Simulation summary

Formula	Space group	Functional	Result
GaMnY₃S₇	P6₃	DFT-r2SCAN	yttrium electric field gradient (V_zz) -5.40 ×10²¹ V/m²; η of the EFG at Y 0.15; manganese electric field gradient (V_zz) -0.14 ×10²¹ V/m²; η of the EFG at Mn 0.00; absolute value of eQV_zz/h at the manganese nucleus 1.12 MHz; highest zero-field quadrupole resonance frequency of the Mn nuclei 0.336 MHz
ordered Sr₀.₇₅Ca₀.₂₅HBr	P4mm	r²SCAN+rVV10	electron effective mass m* 0.54 mₑ
TaNi14Cu	P4/mmm	DFT-r2SCAN	tantalum 5d density of states at the Fermi energy per eV per tantalum atom 0.48; nickel 3d density of states at the Fermi energy per eV per nickel atom 1.12; copper 3d density of states at the Fermi energy per eV per copper atom 0.30
Ga₂CuCl₈	P2₁/c	r²SCAN+rVV10	b-axis hole effective mass 4.9 mₑ; m_h* at 23° from [101̄] 25 mₑ
LaHfTiIr2	I-4m2	DFT-r2SCAN	Bader volume averaged over La sites 22.3 Å³; Bader volume averaged over Hf sites 14.8 Å³; Bader volume averaged over Ti sites 11.2 Å³; Bader volume averaged over Ir sites 29.0 Å³
Au₂BaGeSe₃S	P1	r²SCAN+rVV10	stiffness matrix element C11 81.5 GPa; stiffness matrix element C12 27.4 GPa; stiffness matrix element C13 28.5 GPa; stiffness matrix element C22 38.3 GPa; stiffness matrix element C23 28.0 GPa; stiffness matrix element C33 39.7 GPa
ordered CaHf₀.₅Ti₀.₅As₂	P2/m	DFT-r2SCAN	interband contribution to ε_2 at 0.5 eV 4.8; interband contribution to ε_2 at 0.75 eV 8.0; interband contribution to ε_2 at 1 eV 19; interband contribution to ε_2 at 1.25 eV 21; interband contribution to ε_2 at 1.5 eV 18; interband contribution to ε_2 at 2 eV 9.3
Al₄ZnAg₃Ca₂	P4̄m2	DFT-r2SCAN	compression modulus 69 GPa
CrCo6Al5	Cmmm	DFT-r2SCAN	3d-projected electron count per Cr site in the occupied bands 5.1; occupied Cr 3d band centre relative to E_F -1.98 eV; 3d-projected electron count per Co site in the occupied bands 8.0; occupied Co 3d band centre relative to E_F -1.90 eV; 3p-projected electron count per Al site in the occupied bands 2.4; occupied Al 3p band centre relative to E_F -4.14 eV
ordered Cs₀.₅Li₀.₅GdO₂	Cmcm	DFT-r2SCAN	dE_g/dP -18.5 meV/GPa; calculated band gap volume deformation potential 1.72 eV; calculated derivative of the smallest direct gap with respect to ln V 1.72 eV; log-log slope of magnetic moment versus volume 0.02; B 92.7 GPa
C₈H₇NO₂S	P2₁/c	r²SCAN+rVV10	energy separation between the two highest valence bands 0.00 eV
Sc2HfP3	C2/m	DFT-r2SCAN	shortest Hf–P bond length 2.63 Å; shortest Sc–P bond length 2.64 Å